| formula | space group | system | method | remark | result |
|---|---|---|---|---|---|
| Rh4CoAl5 | P4/mmm | Co-site Ru, 1 in 4 | DFT (r2SCAN) | - | density of electronic states g(E) within roughly 0.4 eV on either side of the Fermi level 0.227 states/eV per atom; spin polarization around the Fermi energy 11.28 % |
| (10-10)-oriented MgRh2 surface | P6_3/mmc | 13.2 Å film | DFT (r2SCAN) | - | E_surf 1.7 J/m^2 |
| (11-20)-oriented AlB3N4 surface | R3m | 6.7 Å film | WC | - | IP 5.4 eV |
| Sr2MgV2O8 | R-3m | - | DFT (PBEsol) | doubtful: the cell and its end members may not have kept one structure | formation energy referenced to the R-3m phases of Sr3V2O8 and Mg3V2O8 92.77 meV per atom |
| Ba3In5 | P63/mmc | neutral In vacancy (10-fold site), 32-atom cell, Ba-rich | DFT (r2SCAN) | - | formation energy E_f 0.7 eV |
| Mn2Ga2Ge | P-3m1 | neutral Ge self-interstitial, 30-atom cell, from the pure elements | PET-OMat-S (machine-learned potential) | - | formation energy E_f 1.4 eV |
| (11-20)-oriented LaPdAs surface | P6_3/mmc | 4.4 Å film | DFT (r2SCAN) | - | mean NN distance 2.654 angstrom; separation of the film's two opposite outermost atomic planes 2.372 angstrom; minimum interatomic distance 2.526 angstrom |
| (11-20)-oriented Pb2CdSeTe2 surface | P3m1 | 6.6 Å film | DFT (r2SCAN) | - | E_vac − E_CBM 4.1 eV |
| RuCo6Cu5 | Pm | neutral Cu vacancy defect (next to 5 Co and 7 Cu), 48-atom cell | BEEF-vdW | - | density of electronic states g(E) within roughly 0.4 eV on either side of the Fermi level 1.001 states/eV per atom; spin polarization around the Fermi energy -55.46 %; total magnetic moment per cell 40.59 Bohr magnetons; largest single-site spin moment (m_max) 1.722 Bohr magnetons |
| Ga3PSb2 | R3 | neutral Ga-on-Sb antisite defect (site 2 of 2), 24-atom cell | DFT (r2SCAN) | - | average outward relaxation of the first-neighbor shell around the defect -0.187 angstrom; maximum displacement of a host atom from its unrelaxed position 0.208 angstrom |
| BaAg2Zn2 | Fmmm | - | DFT (r2SCAN) | - | lattice parameter a 6.773 angstrom; b 6.804 angstrom; lattice constant c 10.04 angstrom; crystallographic density D_x 6.942 g cm⁻³; mean NN distance 2.821 angstrom; average bond length from Ag to its 4 closest atoms 2.681 angstrom |
| (11-20)-oriented NaAcPo2 surface | R-3m | 4.8 Å film | DFT (r2SCAN) | - | E_surf 0.4 J/m^2 |